Within r²SCAN+rVV10, C₁₂H₇CuN₆O₂ (No. 4) is found to have a CBM effective mass of 11.00 m₀. YGaAl₄ (No. 71) was studied in DFT (r2SCAN), where its yttrium 4d occupation number per atom equals 2.6, its occupied Y 4d band center relative to the Fermi level equals -2.46 eV, its gallium 4s occupation number per atom equals 1.2, its occupied Ga 4s band center relative to the Fermi level equals -5.62 eV, its gallium 4p occupation number per atom equals 1.8 and its occupied Ga 4p band center relative to the Fermi level equals -3.88 eV. Within DFT (r2SCAN), Sr₃Ag₇Zn₂ (No. 166) is found to have an interband contribution to ε2 at 0.5 eV of 138, an interband contribution to ε2 at 0.75 eV of 74, an interband contribution to ε2 at 1 eV of 41, an interband contribution to ε2 at 1.25 eV of 24, an interband contribution to ε2 at 1.5 eV of 15 and an interband contribution to ε2 at 2 eV of 8.4. Y7PdBr12 (R-3) was studied in r²SCAN+rVV10, where its magnetic moment per atom equals 0.00 μ_B/atom. Within DFT (r2SCAN), Tl₃BO₃ (No. 176) is found to have an oxygen 2p occupation number per atom of 4.9 and a VBM-referenced center of mass of the occupied O 2p partial DOS of -3.57 eV. Fe₂ScOsO₈ (No. 65) was studied in r²SCAN+U, where its mean atomic volume equals 11.0 A^3/atom. Cs₂RbK₂CuSb₂ (No. 166) was studied in r²SCAN+rVV10, where its in-plane electron effective mass m*ab equals 0.28 m₀ and its me*[001] equals 0.20 m₀. Within r²SCAN+U, BaMn₂Fe₄O₁₁ (No. 9) is found to have a second-order elastic constant C46 of -1.9 GPa. V₂MnSi (No. 40) was studied in DFT (r2SCAN), where its magnetic moment per atom equals 0.14 μ_B/atom. Na₃Sc₂PuTe₆ (No. 12) was studied in r²SCAN+rVV10, where its calculated energy band gap equals 0.71 eV. Within DFT (r2SCAN), K3InNp2O9 (P-3m1) is found to have an in-plane electron effective mass m*ab of 5.5 m₀ and a me*[001] of 8.0 m₀. Sc₂Ni₂Ge (No. 15) was studied in DFT (r2SCAN), where its Fermi-level DOS projected onto Sc 3d orbitals (per eV per Sc atom) equals 0.68, its Fermi-level DOS projected onto Ni 3d orbitals (per eV per Ni atom) equals 0.39, its Fermi-level DOS projected onto Ge 4s orbitals (per eV per Ge atom) equals 0.022 and its Fermi-level DOS projected onto Ge 4p orbitals (per eV per Ge atom) equals 0.34.